Calculated properties

Crystal & Symmetry & Functional & Remark & Result \\
\hline
Pb3ZnSnTe5 & No. 160 & DFT-PBEsol & - & enthalpy of formation -0.3 eV per atom \\
Rh2Ga2Sn & No. 164 & MS-PBEl & - & enthalpy of formation -0.5 eV per atom \\
BaCaIrAgN & No. 74 & DFT-PBEsol & - & enthalpy of formation -0.5 eV per atom \\
SnSb2S2Te2 & R3m & r2SCAN+rVV10 & - & volume per atom 28 Å^3/atom \\
MgCd2ZnTe4 & R3m & SevenNet-0 (machine-learned potential) & without LO-TO splitting & ω_max(Γ) 251 cm⁻¹ \\
Zn6Te5O & No. 6 & DFT-PBEsol & - & lowest optical-branch frequency at the BZ center (negative for an imaginary mode) -162.6 cm⁻¹ \\
RbKPdBr3Cl & Pm & DFT-PBEsol & - & isotropic shear modulus μ (Hill approximation) 6.93 GPa; Young's modulus E in the Hill approximation 17.44 GPa; highest zone-center phonon frequency of the computed cell 307.0 cm⁻¹; energy relative to the composition-weighted average of RbKPdBr4 and RbKPdCl4 in their Pmmm forms 0.933 meV/atom; Poisson's ratio (Hill) 0.259; longitudinal acoustic velocity (polycrystalline average) 2.436 km s⁻¹ \\
CoRhFeGa & No. 47 & DFT (r2SCAN) & - & ρ 9.418 g/cm3; ⟨dNN⟩ 2.521 Å; mean Co–neighbor distance (8 nearest neighbors) 2.544 Å; mean Rh–neighbor distance (8 nearest neighbors) 2.544 Å \\